Computed values

When the band of the rock of CH3 bonded to Si (the 2nd highest in wavenumber of 4 such; one mode per cell) at the reacting site after the step O-H* + SiMe3Cl → O-SiMe2Cl* + CH4 on low-cristobalite SiO2(101) (single-silanol coverage: 4.9 nm⁻²) (simulation cell of 1.6 nm²) is calculated with r2SCAN+rVV10 (remark: not checked against measurements; the product may have lower forms), the IR band intensity per simulation cell (electric field along the surface normal) is 1.5 km/mol.
When the band of the Hf-Cl stretch of Cl bonded to Hf (mixed with the motion of the slab's own bonds; the lower in wavenumber of 2 such; 2 modes per cell) at the reacting site before the step HfCl3* → HfCl2* + Cl* (earlier: HfCl4 dissociates at its bond to Cl) on clean (100) face of silicon with p(2×2)-ordered buckled dimers (simulation cell of 1.2 nm²) is calculated with DFT (PBEsol) (remark: not checked against measurements; less sure, as it couples to atoms that were held), the IR band intensity per simulation cell (electric field along the surface normal) is 1.3 km/mol.